Ge_Ti substitutional defect in amorphous Ti42Si8N50, averaged over sites
functional: RPBE on r2SCAN geometries
remark: not checked against measurements; a learned potential made the glass; some hops don't start from their lowest state; sites were chosen for an easy hop of the host's atom
binding energy of the solute–V_Ti pair at neighbouring sites (positive = bound): 0.34 eV

Sb_Ti substitutional defect in amorphous TiSi, averaged over sites
functional: PBEsol on r2SCAN geometries
remark: not checked against measurements; a learned potential made the glass; some hops differ from the host atom's; sites were chosen for an easy hop of the host's atom
binding energy of the solute–V_Ti pair at neighbouring sites (positive = bound): -0.09 eV

Au_Ti substitutional defect in amorphous Ti47N33O20, averaged over sites
functional: PBEsol on r2SCAN geometries
remark: not checked against measurements; a learned potential made the glass; some hops differ from the host atom's; some hops don't start from their lowest state; only 2 sites gave a value; sites were chosen for an easy hop of the host's atom
binding energy of the solute–V_Ti pair at neighbouring sites (positive = bound): 0.33 eV
difference in vacancy-mediated diffusion activation energy from Ti self-diffusion, taken as barrier difference less vacancy binding energy: -0.36 eV

substitutional potassium on an titanium site in a-Ti<sub>42</sub>Si<sub>8</sub>N<sub>50</sub>, mean value over the sites sampled
functional: RPBE on r2SCAN geometries
remark: not checked against measurements; a learned potential made the glass; some hops differ from the host atom's; only 1 site gave a value; sites were chosen for an easy hop of the host's atom
binding energy of the solute–V_Ti pair at neighbouring sites (positive = bound): 0.28 eV